DFT results

Task: estimate the RPBE on r2SCAN geometries result for Cr on Ti's site in TiAl3 (I4/mmm) (remark: not checked against measurements).
Answer: solution energy of Cr relative to bulk Cr and bulk Ti 1.14 eV

Task: estimate the r2SCAN+rVV10 on r2SCAN geometries result for an extra Co atom in borophosphosilicate glass with 3 B and 2 P per 14 Si (defect charge 0, energetically preferred site of each cell, arithmetic mean over cells) (remark: not checked against measurements; the glass is a bond-switching model).
Answer: solution energy referenced to bulk Co 2.15 eV and E_sol (ref. free Co atom) -2.74 eV

Q: What does RPBE on rescaled r2SCAN geometries give for the He_i defect in AlCo (Pm-3m, cubic) (ground-state configuration, He in 2-fold Co coordination, gaseous He as reservoir) (remark: not checked against measurements; run without spin, though r2SCAN would give the crystal moments)?
A: The solution energy E_sol excluding zero-point energy is 5.63 eV and the heat of solution with the ZPE correction calculated in r2SCAN is 5.73 eV.

Q: What does PBEsol on rescaled r2SCAN geometries give for S bound to the Al vacancy in Al2Pt (Fm-3m, cubic) (S adjacent to 4 Pt and 6 Al, including the cost of creating the Al vacancy, relative to gas-phase S2 and pure aluminum) (remark: not checked against measurements)?
A: The solution energy E_sol excluding zero-point energy is 0.51 eV and the heat of solution with the ZPE correction calculated in r2SCAN is 0.52 eV.

Task: estimate the HSE06 on r2SCAN geometries result for an Sn atom inserted into amorphous ZrO2 (q = +3, midgap Fermi level, mean over the most stable site in each supercell) (remark: not checked against measurements; a learned potential made the glass).
Answer: E_sol (ref. free Sn atom) -3.02 eV

Q: What does optB86b-vdW on r2SCAN geometries give for the Be_Hf defect in Hf (P6_3/mmc, hexagonal) (remark: not checked against measurements)?
A: The solution energy of Be relative to bulk Be is 0.85 eV.

Task: estimate the DFT (r2SCAN) result for the Ta_i defect in CW (P-6m2, hexagonal) (remark: not checked against measurements; it pushes an atom of W off its site).
Answer: solution energy of Ta relative to bulk Ta 11.33 eV

Q: What does optB86b-vdW on r2SCAN geometries give for the Os_N defect in NW (Pm-3m, cubic) (chemical potentials bounded by the elemental phases or spontaneous vacancy formation, competing compounds not considered) (remark: not checked against measurements)?
A: The heat of solution of bulk osmium at the W-rich limit is 2.40 eV and the heat of solution of bulk osmium at the N-rich limit is 3.48 eV.

Q: What does DFT (r2SCAN) give for an extra Ni atom in ordinary-density amorphous SiO2 built by bond switching (q = +2, midgap Fermi level, mean over the most stable site in each supercell) (remark: not checked against measurements; the glass is a bond-switching model)?
A: The solution energy referenced to bulk Ni is 4.11 eV and the E_sol (ref. free Ni atom) is -0.48 eV.

Task: estimate the DFT (r2SCAN) result for Cl bound to the N vacancy in N3Nb4 (I4/mmm, tetragonal) (energetically preferred N site, Cl adjacent to 6 Nb and 8 N, includes forming the vacancy, Cl2 gas as the chlorine source, removed atom going to pure nitrogen) (remark: not checked against measurements).
Answer: solution energy E_sol excluding zero-point energy 4.13 eV and zero-point-corrected energy of solution ΔE_sol 4.17 eV

Q: What does PBEsol on r2SCAN geometries give for an K atom inserted into amorphous Ru46W28N26 (relaxed from the largest voids, site-averaged) (remark: not checked against measurements; a learned potential made the glass)?
A: The solution energy referenced to bulk K is 1.44 eV.

Task: estimate the PBEsol on r2SCAN geometries result for the Sn_Si defect in RuSi (Pm-3m, cubic) (remark: not checked against measurements).
Answer: solution energy of Sn relative to bulk Sn and bulk Si 2.37 eV

Task: estimate the PBEsol on r2SCAN geometries result for an Zr atom inserted into amorphous Ni60Nb40 (relaxed from the largest voids, site-averaged) (remark: not checked against measurements; a learned potential made the glass).
Answer: solution energy referenced to bulk Zr 0.84 eV

Task: estimate the RPBE on rescaled r2SCAN geometries result for I bound to the Ta vacancy in NTa (P-62m, hexagonal) (lowest-energy V_Ta site, I coordination: 3 N + 1 Ta, incl. E_f(V_Ta), μ_I from HI with H2 released, μ_Ta from pure Ta) (remark: not checked against measurements).
Answer: solution energy E_sol excluding zero-point energy 7.94 eV and heat of solution with the ZPE correction calculated in r2SCAN 7.96 eV

Task: estimate the RPBE on r2SCAN geometries result for the Hf_Ti defect in Si2Ti (Cmcm, orthorhombic) (remark: not checked against measurements).
Answer: solution energy of Hf relative to bulk Hf and bulk Ti 0.20 eV

Q: What does PBEsol on rescaled r2SCAN geometries give for N bound to the Si vacancy in Si2W (I4/mmm, tetragonal) (N coordinated by 1 Si and 4 W, vacancy formation energy included, N from NH3 releasing H2, removed Si referenced to elemental Si) (remark: not checked against measurements; vacancy energies converge slowly with the cell's size in this crystal)?
A: The solution energy E_sol excluding zero-point energy is 4.55 eV and the heat of solution with the ZPE correction calculated in r2SCAN is 4.12 eV.

Task: estimate the PBEsol on rescaled r2SCAN geometries result for B bound to the N vacancy in CNTi2 (I4_1/amd, tetragonal) (6-fold Ti-coordinated B, single C-on-N antisite, vacancy formation counted, reference B2H6 minus H2 for B, pure N for the removed atom) (remark: not checked against measurements).
Answer: solution energy E_sol excluding zero-point energy 3.05 eV and heat of solution with the ZPE correction calculated in r2SCAN 2.74 eV

Q: What does RPBE on r2SCAN geometries give for the Ga_i defect in Si2Zr (Cmcm, orthorhombic) (remark: not checked against measurements; it pushes an atom of Si off its site)?
A: The solution energy of Ga relative to bulk Ga is 2.85 eV.

Task: estimate the PBEsol on r2SCAN geometries result for substitutional vanadium on the W site in CW2 (P-31m, trigonal) (remark: not checked against measurements).
Answer: solution energy of V relative to bulk V and bulk W -1.00 eV

Q: What does optB86b-vdW on r2SCAN geometries give for the Ir_Mo defect in CMo (P-6m2, hexagonal) (remark: not checked against measurements)?
A: The solution energy of Ir relative to bulk Ir and bulk Mo is 1.54 eV.

Task: estimate the PBEsol on r2SCAN geometries result for Ag on Al's site in AuAl2 (Fm-3m) (remark: not checked against measurements).
Answer: solution energy of Ag relative to bulk Ag and bulk Al 0.97 eV

Q: What does DFT (r2SCAN) give for Zr on Ni's site in Ni3Si (Pm-3m) (rich limits set by the pure elements or spontaneous vacancies, ignoring other compounds) (remark: not checked against measurements)?
A: The heat of solution of bulk zirconium at the Ni-rich limit is 1.10 eV and the heat of solution of bulk zirconium at the Si-rich limit is 0.52 eV.

Q: What does RPBE on r2SCAN geometries give for an P atom inserted into amorphous Ta50N32O18 (relaxed from the largest voids, site-averaged) (remark: not checked against measurements; a learned potential made the glass; the glass settled further at some sites)?
A: The solution energy referenced to bulk P is -0.53 eV.

Q: What does DFT (r2SCAN) give for F bound to the N vacancy in NNb (P-6m2, hexagonal) (6 Nb and 8 N around F, counting N vacancy formation relative to pure N, F supplied by HF with loss of H2) (remark: not checked against measurements)?
A: The solution energy E_sol excluding zero-point energy is 4.03 eV and the zero-point-corrected energy of solution ΔE_sol is 3.98 eV.

Q: What does PBEsol on r2SCAN geometries give for an extra Rh atom in amorphous As2Se3 (charge +3, Fermi level at mid-gap, mean over cells' lowest sites) (remark: not checked against measurements; a learned potential made the glass; the guest binds to a flaw of the glass in some cells)?
A: The solution energy referenced to bulk Rh is 0.46 eV and the E_sol (ref. free Rh atom) is -6.22 eV.

Q: What does DFT (r2SCAN) give for the Na_Si defect in NiSi2 (Fm-3m, cubic) (remark: not checked against measurements)?
A: The solution energy of Na relative to bulk Na and bulk Si is 0.88 eV.

Q: What does PBEsol on r2SCAN geometries give for the W_Al defect in Al3Ru2 (I4/mmm, tetragonal) (lowest of the nonequivalent sites, elemental-reference or zero-vacancy-energy bounds for the rich limits, equilibrium with other compounds disregarded) (remark: not checked against measurements)?
A: The heat of solution of bulk tungsten at the Ru-rich limit is -0.22 eV and the heat of solution of bulk tungsten at the Al-rich limit is 0.90 eV.

Q: What does PBEsol on rescaled r2SCAN geometries give for the O_i defect in Re (P6_3/mmc, hexagonal) (most favorable site, O 4-fold coordinated to Re, μ_O referenced to H2O consumed and H2 formed) (remark: the same calculation in r2SCAN missed its lab check on heats of solution)?
A: The solution energy E_sol excluding zero-point energy is 2.73 eV and the heat of solution with the ZPE correction calculated in r2SCAN is 2.56 eV.

Task: estimate the optB86b-vdW on r2SCAN geometries result for the Pd_Si defect in Ni2Si (Pnma, orthorhombic) (remark: not checked against measurements).
Answer: solution energy of Pd relative to bulk Pd and bulk Si 1.74 eV

Task: estimate the optB86b-vdW on r2SCAN geometries result for the Sc_Si defect in NiSi (Pnma, orthorhombic) (chemical potentials bounded by the elemental phases or spontaneous vacancy formation, competing compounds not considered) (remark: not checked against measurements).
Answer: heat of solution of bulk scandium at the Ni-rich limit -0.94 eV and heat of solution of bulk scandium at the Si-rich limit 0.05 eV

Task: estimate the PBEsol on r2SCAN geometries result for an Co atom inserted into amorphous Y2Si2O7 (q = -1, midgap Fermi level, mean over the most stable site in each supercell) (remark: not checked against measurements; a learned potential made the glass; the glass settled further in some cells).
Answer: solution energy referenced to bulk Co 4.13 eV and E_sol (ref. free Co atom) -1.69 eV

Task: estimate the HSE06 on r2SCAN geometries result for an Ir atom inserted into amorphous Ta2O5 (q = +3, midgap Fermi level, mean over the most stable site in each supercell) (remark: not checked against measurements; a learned potential made the glass).
Answer: E_sol (ref. free Ir atom) -5.06 eV